## MoWB8 (Pmmn), 2 + 2 superlattice
DFT (PBEsol) results
mean distance from Mo to its 12 nearest neighbours: 2.272 Å